First-principles data

With DFT (PBEsol), we obtain for the Ni-In-Sn compound Ni₃InSn₂ (space group P6/mmm) (+3% (0001) biaxial strain) an electronic DOS in a window of about ±0.2 eV centered on the Fermi energy of 0.370 states/eV per atom, an energy relative to the unstrained structure of 22.14 meV atom⁻¹ and an average in-plane stress (σxx + σyy)/2 (tensile > 0) of 6.498 GPa.

With r2SCAN+SOC, we obtain for TiSi2-type titanium digermanide an electronic DOS in a window of about ±0.2 eV centered on the Fermi energy of 0.334 states/eV per atom.

With LAK, we obtain for NbZn2Ga (space group P4/mmm) (-0.75% uniaxial strain along [100]) an electronic DOS in a window of about ±0.2 eV centered on the Fermi energy of 0.190 states/eV per atom and a Fermi velocity averaged over the Fermi surface of 8.170 10⁵ m/s.

With DFT (PBEsol), we obtain for the V-Au compound VAu (space group Pmma) an electronic DOS in a window of about ±0.2 eV centered on the Fermi energy of 1.048 states/eV per atom, a Fermi velocity averaged over the Fermi surface of 2.550 10⁵ m/s, an isotropic shear modulus μ (Hill approximation) of 63.32 GPa, a Hill-averaged Young's modulus of 172.1 GPa, an intraband plasma frequency ωp (isotropic average) of 4.057 eV and a directionally averaged resistivity–mean free path product of 9.483 10⁻¹⁶ Ω m².

Calculations on NbRuRhCu (space group Pmmm) (on the lattice of NbRuNiCu) with HSE06 hybrid DFT yield an electronic DOS in a window of about ±0.2 eV centered on the Fermi energy of 0.650 states/eV per atom and a Fermi velocity averaged over the Fermi surface of 3.707 10⁵ m/s.

With WC, we obtain for the Sc-Cd-Pt compound ScCdPt₄ (space group F4̄3m) an electronic DOS in a window of about ±0.2 eV centered on the Fermi energy of 0.399 states/eV per atom.

With r2SCAN meta-GGA, we obtain for the Sc-In compound ScIn₃ (space group I4/mmm) an electronic DOS in a window of about ±0.2 eV centered on the Fermi energy of 0.522 states/eV per atom, a Fermi velocity averaged over the Fermi surface of 7.276 10⁵ m/s, an intraband plasma frequency ωp (isotropic average) of 5.892 eV, an ωp (basal plane) of 5.708 eV, a c-axis Drude plasma frequency of 6.245 eV and a directionally averaged resistivity–mean free path product of 11.01 10⁻¹⁶ Ω m².

With PBEsol+SOC, we obtain for the Ag-In compound Ag₄In (space group C2/m) an electronic DOS in a window of about ±0.2 eV centered on the Fermi energy of 0.287 states/eV per atom.

With r2SCAN meta-GGA, we obtain for the La-Pt-Zn compound LaPt₂Zn₃ (space group P6/mmm) (fixed SrPt₂Zn₃ cell) an electronic DOS in a window of about ±0.2 eV centered on the Fermi energy of 0.440 states/eV per atom, an intraband plasma frequency ωp (isotropic average) of 5.619 eV, an ωp (basal plane) of 3.887 eV, a c-axis Drude plasma frequency of 8.031 eV, a directionally averaged resistivity–mean free path product of 13.04 10⁻¹⁶ Ω m² and an ab-plane ρ × λ of 23.27 10⁻¹⁶ Ω m².

Calculations on Ti2V3Mn (space group R-3m) with HSE06 hybrid DFT yield an electronic DOS in a window of about ±0.2 eV centered on the Fermi energy of 0.831 states/eV per atom.

Calculations on Hf2TaSe4Te2 (space group P3m1) (+0.5% uniaxial strain along [1-100]) with rVV10 yield an electronic DOS in a window of about ±0.2 eV centered on the Fermi energy of 0.401 states/eV per atom, an energy relative to the unstrained structure of 0.151 meV atom⁻¹ and a uniaxial normal stress (compression negative) of 0.388 GPa.

Calculations on the magnesium iridium phosphide MgIrP (space group P6̄m2) with optB88-vdW yield an electronic DOS in a window of about ±0.2 eV centered on the Fermi energy of 0.487 states/eV per atom.

With BEEF-vdW, we obtain for the Ta-Mo compound Ta₃Mo₅ (space group Fmmm) an electronic DOS in a window of about ±0.2 eV centered on the Fermi energy of 0.534 states/eV per atom.

Calculations on Hf2GaC (space group R3m) with DFT (PBEsol) yield an electronic DOS in a window of about ±0.2 eV centered on the Fermi energy of 0.273 states/eV per atom and a Fermi velocity averaged over the Fermi surface of 5.868 10⁵ m/s.

Calculations on the V-Pd compound VPd (space group P4/mmm) with WC yield an electronic DOS in a window of about ±0.2 eV centered on the Fermi energy of 0.949 states/eV per atom, a Fermi velocity averaged over the Fermi surface of 3.855 10⁵ m/s, an intraband plasma frequency ωp (isotropic average) of 5.542 eV, an ωp (basal plane) of 5.557 eV, a c-axis Drude plasma frequency of 5.511 eV and a directionally averaged resistivity–mean free path product of 7.223 10⁻¹⁶ Ω m².

With SCAN, we obtain for NbSiC₂ (space group P6₃mc) an electronic DOS in a window of about ±0.2 eV centered on the Fermi energy of 0.413 states/eV per atom.